We ran r2SCAN on SrGaAlO4 [P21] and found that its electron effective mass m* is 0.42 mₑ.
We ran r2SCAN on dipotassium triselenide [Cmc21] and found that its electron effective mass m* is 0.51 mₑ.
When SrCd2SbP [P21/m] is calculated with r2SCAN+rVV10, the electron effective mass m* is 0.24 mₑ.
When NaBeAs [P63/mmc] is calculated with r2SCAN+rVV10, the electron effective mass m* is 0.55 mₑ.
We ran r2SCAN on CdGe2O5 [P-1] and found that its electron effective mass m* is 0.27 mₑ.
We ran r2SCAN, without spin-orbit coupling on indium monoiodide [Cmcm] and found that its electron effective mass m* is 0.26 mₑ.
We ran r2SCAN on Al2GeSiS2 [P21/m] and found that its electron effective mass m* is 0.69 mₑ.
We ran r2SCAN on CsV2SbO8 [P21/c] and found that its electron effective mass m* is 3.77 mₑ.